Simulation summary

one-shot HSE06 on r2SCAN+rVV10 orbitals and geometries run on vacuum-separated HfO₂ (001) slab containing 6 cation layers and constructed from the monoclinic structure (space group P21/c), with 2 × (O added as a peroxide) on each face per 26 Å² cell (remark: not checked against measurements) finished: surface energy (mean of both faces, relative to the crystal and free O2 at 0 K) = 2.18 J/m², energy relative to the bulk monoclinic (P21/c) phase and free O2 at 0 K = 597.6 meV per cation, energy change from the bare film (per O added as a peroxide, taking up O2, negative if favorable) = 0.463 eV, change in ionisation energy from the bare film (from the bulk band edge, mean of both faces) = 1.12 eV
one-shot HSE06 on r2SCAN+rVV10 orbitals and geometries run on vacuum-separated ZrO₂ (001) slab containing 6 cation layers and constructed from the monoclinic structure (space group P21/c), with 1 × (3 O replaced by 2 N) on each face per 27 Å² cell (remark: not checked against measurements) finished: surface energy (mean of both faces, relative to the crystal and free NH3 and H2O at 0 K) = 4.44 J/m², energy relative to the bulk monoclinic (P21/c) phase and free NH3 and H2O at 0 K = 1240.1 meV per cation, energy change from the bare film (per 3 O replaced by 2 N, taking up NH3 and giving off H2O, negative if favorable) = 4.968 eV, change in ionisation energy from the bare film (from the bulk band edge, mean of both faces) = 0.28 eV
r2SCAN+rVV10 run on a free-standing (110) film of 6 cation layers cut from non-polar orthorhombic (Pbcn) Hf0.5Zr0.5O2, indexed on a 5.0 × 5.7 × 5.2 Å cell, Hf and Zr in alternate planes, bare (remark: not checked against measurements) finished: surface energy (mean of both faces) = 1.75 J/m², energy relative to the bulk monoclinic (P21/c) phase = 489.6 meV per cation, energy of the crystal that it was cut from relative to the bulk monoclinic (P21/c) phase = 131.8 meV per cation, magnitude of the difference between its faces' vacuum levels = 0.01 eV